DFT results

## MgCd2Zn3O6 [No. 146]
GGA-PBEsol results
ρ_calc: 5.718 g/cm3
mean NN distance: 1.996 Å
lattice parameter a: 5.797 Å
c: 16.20 Å
average distance between Mg and its 4 nearest neighbours: 1.956 Å
average distance between Cd and its 4 nearest neighbours: 2.163 Å

## TiSn3S4Te2Se2 [C2/m]
r²SCAN results
ρ_calc: 4.952 g/cm3
mean NN distance: 2.599 Å
lattice parameter a: 12.59 Å
unit-cell edge length b: 8.057 Å
c: 7.375 Å
lattice parameter β (conventional cell): 122.0 °

## InScGa2O6 [R3]
GGA-PBEsol results
ρ_calc: 6.029 g/cm3
mean NN distance: 1.976 Å
lattice parameter a: 5.186 Å
c: 14.02 Å
average distance between Ga and its 6 nearest neighbours: 2.011 Å
average distance between Sc and its 6 nearest neighbours: 2.118 Å

## Na6Mn2C2AsPO14 [No. 6]
GGA-PBEsol results
ρ_calc: 3.131 g/cm3
mean NN distance: 1.725 Å
lattice parameter a: 5.156 Å
unit-cell edge length b: 6.830 Å
c: 9.062 Å
lattice parameter β (conventional cell): 90.35 °

## Nb3Bi [Pm-3n]
GGA-PBE results
ρ_calc: 10.44 g/cm3
mean NN distance: 2.766 Å
lattice parameter a: 5.373 Å
average distance between Bi and its 12 nearest neighbours: 3.003 Å
observed: a = 5.32 Å (A15)

## L12 Pd3Pt [Pm-3m]
GGA-PBE results
ρ_calc: 13.93 g/cm3
mean NN distance: 2.788 Å
lattice parameter a: 3.943 Å
average distance between Pd and its 12 nearest neighbours: 2.788 Å
average distance between Pt and its 12 nearest neighbours: 2.788 Å

## Zn2CdF2Br4 [I4/mmm]
GGA-PBEsol results
ρ_calc: 4.543 g/cm3
mean NN distance: 2.325 Å
lattice parameter a: 7.540 Å
c: 7.725 Å
average distance between Cd and its 2 nearest neighbours: 2.639 Å
average distance between Zn and its 2 nearest neighbours: 1.931 Å

## Mg2Zn3CdO6 [Cm]
DFT-LDA results
ρ_calc: 5.183 g/cm3
mean NN distance: 1.965 Å
lattice parameter a: 17.11 Å
unit-cell edge length b: 3.259 Å
c: 5.207 Å
lattice parameter β (conventional cell): 90.20 °

## BaSr3O2I4 [Cm]
GGA-PBE results
ρ_calc: 4.547 g/cm3
mean NN distance: 2.818 Å
lattice parameter a: 15.13 Å
unit-cell edge length b: 6.628 Å
c: 7.775 Å
lattice parameter β (conventional cell): 118.3 °

## Pt2CoNi5 [No. 71]
GGA-PBEsol results
ρ_calc: 13.09 g/cm3
mean NN distance: 2.544 Å
lattice parameter a: 5.091 Å
unit-cell edge length b: 5.213 Å
c: 7.102 Å
average distance between Ni and its 12 nearest neighbours: 2.554 Å

## Ga5N2PSbAs [No. 8]
GGA-PBE results
ρ_calc: 5.397 g/cm3
mean NN distance: 2.159 Å
lattice parameter a: 19.49 Å
unit-cell edge length b: 3.704 Å
c: 5.352 Å
lattice parameter β (conventional cell): 105.7 °

## ordered Sn0.5Si0.5O2 [No. 5]
r²SCAN results
ρ_calc: 3.305 g/cm3
mean NN distance: 1.751 Å
lattice parameter a: 9.024 Å
unit-cell edge length b: 5.188 Å
c: 9.570 Å
lattice parameter β (conventional cell): 109.0 °

## ordered LiMgAs0.25P0.75 [No. 215]
GGA-PBEsol results
ρ_calc: 2.235 g/cm3
mean NN distance: 2.597 Å
lattice parameter a: 6.014 Å
average distance between P and its 8 nearest neighbours: 2.597 Å
average distance between As and its 8 nearest neighbours: 2.627 Å

## ordered Mg0.5Zn0.5GeO3 [No. 15]
GGA-PBE results
ρ_calc: 4.719 g/cm3
mean NN distance: 1.819 Å
lattice parameter a: 9.896 Å
unit-cell edge length b: 9.201 Å
c: 5.273 Å
lattice parameter β (conventional cell): 104.0 °

## ordered Zn0.75Cd0.25S0.75Se0.25 [No. 8]
GGA-PBEsol results
ρ_calc: 4.705 g/cm3
mean NN distance: 2.364 Å
lattice parameter a: 14.49 Å
unit-cell edge length b: 3.912 Å
c: 6.800 Å
lattice parameter β (conventional cell): 117.7 °

## Al6N3AsP2 [P31m]
GGA-PBEsol results
ρ_calc: 3.079 g/cm3
mean NN distance: 2.037 Å
lattice parameter a: 6.035 Å
c: 5.827 Å
average distance between P and its 4 nearest neighbours: 2.282 Å
average distance between As and its 4 nearest neighbours: 2.356 Å